- amorphous In-Ga-Zn oxide (In:Ga:Zn = 4:2:3), Zn atom (bonded to 4 O; 3.60 Å from the defect) at interstitial H (charge -1; as a hydroxyl; nearest metals Ga at 2.4 Å, Zn at 2.5 Å, Ga at 2.8 Å, Ga at 2.9 Å and In at 3.0 Å): HSE06 on r2SCAN geometries (remark: such values missed their lab check; a learned potential made the glass; it may ionize in a larger cell; metals trap two of the electrons, and in HSE06 such forms are almost never as stable as charge +1; includes a lasting rearrangement of the glass) C_Q(⁶⁷Zn) -13.9 MHz
- amorphous HfO2 with 6.7 OH per nm², tetrakis(dimethylamido)hafnium adsorbed, 1.19 nm² cell: transition-state theory on optB88-vdW//r2SCAN+rVV10 (remark: not checked against measurements; includes a rearrangement of the surface; one patch of a glass that a learned potential made) Arrhenius activation energy E_a,des for desorption of the intact molecule, T = 250 °C 1.95 eV, log10 of the first-order rate constant for molecular desorption in s⁻¹ at 150 °C 0.4, log10 of the first-order rate constant for molecular desorption in s⁻¹ at 250 °C 4.8, log10 of the first-order rate constant for molecular desorption in s⁻¹ at 350 °C 7.8, log10 of the first-order rate constant for molecular desorption in s⁻¹ at 450 °C 10.0
- Ti(NH3)I(ads) on TiN(100) with N/Ti termination: rev-vdW-DF2 (remark: this method missed its lab check) formation energy ΔE_f with respect to solid titanium and gaseous HI, NH3 and H2 -1.86 eV
- clean Ge(001)-2×1, strained by −3.0% in its plane, reaction SiH4(g) → SiH3* + H* (dissociative adsorption) at the two atoms of one dimer (bare Ge and bare Ge), 2.41 nm² cell: transition-state theory on rev-vdW-DF2//r2SCAN+rVV10 (remark: r2SCAN+rVV10 missed its lab check on barriers) log10 r (r in s⁻¹ per free site), from the gas phase at 1 Torr and 300 °C -1.3, log10 r (r in s⁻¹ per free site), from the gas phase at 1 Torr and 400 °C -0.6, log10 r (r in s⁻¹ per free site), from the gas phase at 1 Torr and 500 °C -0.1, log10 k (s⁻¹) for barrier crossing from the adsorbed state, 300 °C 5.8, log10 k (s⁻¹) for barrier crossing from the adsorbed state, 400 °C 6.7, log10 k (s⁻¹) for barrier crossing from the adsorbed state, 500 °C 7.4
- gas-phase reaction PtCl → Pt + Cl: a collision-limit estimate on ωB97M(2)//PBE0-D3(BJ) (remark: not checked against measurements; spin-orbit coupling is treated only roughly; a ground state's spin is unsure; the program warned about an electronic state) log10 k_∞ (s⁻¹), upper bound, 200 °C -17.3, log10 k_∞ (s⁻¹), upper bound, 300 °C -11.6, log10 k_∞ (s⁻¹), upper bound, 400 °C -7.7
- α-cristobalite SiO2 (101) with silanol number α_OH = 4.9 nm⁻² (single silanols), Hf atom (in a molecule with no bond to the surface; bonded to 4 N) of intact adsorbed Hf(NEt2)4, coverage 0.61 per nm²: PBEsol ΔSCF on r2SCAN+rVV10 geometries (remark: its lab check passed, but had no case like this; its calibration, in a metal, may not carry over; at best metastable, as a reacted form is lower; less sure for a transition metal in a compound) Hf 4f7/2 BE (vs. E_vac of the adsorbate-free surface, one-point calibration to experiment) 20.35 eV
- amorphous In-Ga-Zn-O (In:Ga:Zn = 10:1:1), O atom (bonded to 3 In; 2.86 Å from the defect) at an O vacancy holding one H (charge +1; as H on metal; the missing O was bonded to 4 In; nearest metals In at 2.2 Å, In at 2.2 Å, In at 2.5 Å, In at 3.1 Å and Zn at 3.4 Å): DFT-r2SCAN (remark: such values missed their lab check; a learned potential made the glass) ¹⁷O NMR quadrupolar coupling parameter C_Q 4.95 MHz, asymmetry parameter of the nuclear quadrupole interaction 0.67
- amorphous InGaZnO4, Zn atom (neighbours O at 1.91, 1.91, 1.97 and 2.39 Å; nearest metal Ga at 2.84 Å; 2.69 Å from the defect) at an O vacancy (charge +2; the missing O was bonded to 1 In, 1 Ga and 1 Zn; nearest metals In at 2.2 Å, Ga at 2.4 Å, Zn at 2.7 Å, Zn at 2.8 Å and In at 3.2 Å): HSE06 on r2SCAN geometries (remark: such values missed their lab check; a learned potential made the glass) C_Q(⁶⁷Zn) 40.7 MHz, asymmetry parameter of the nuclear quadrupole interaction 0.56